Simulation summary

We ran PET-OMat-S (machine-learned potential) on CaMg4Y (space group P-6m2) (+1.6% biaxial strain in the (0001) plane, other dimensions held) and found that its energy relative to the unstrained cell is 3.700 meV/atom and its mean in-plane stress, positive in tension is 1.331 GPa.

When BaO<sub>9</sub>Sn<sub>3</sub>Sr<sub>2</sub> (space group P4/mmm) (ε_[110] = +0.8%, uniaxial) is calculated with PBEsol, the energy relative to the unstrained cell is 0.556 meV/atom and the uniaxial stress, positive in tension is 1.820 GPa.